Simulation summary

## H-decorated Ti_Si near the (001) Si–Si4O5N2 interface, 3.1 Å into the Si from interface 1
HSE results
remark: one site in one model; this method missed its lab check
A_iso(47Ti) of the atom with the highest spin population, q = 0: 9.8 MHz